CsF6Fe [R-3m]
functional: DFT-r2SCAN
magnetic moment: 0.38 μB/atom

MgPb4Se4Te [R3m]
functional: PET-OMAD-S (machine-learned potential)
K0: 47 GPa